Calculated properties

With r2SCAN+rVV10, we obtain for Ba2HgTaO6 [Fm-3m, No. 225] a shear modulus of elasticity of 32 GPa and an elastic modulus (E) of 89 GPa.